Computed values

HSE06 hybrid DFT predicts that VNb2W3 (P4/mmm) (remark: without LO-TO splitting) has a highest zone-center phonon of 314 cm-1.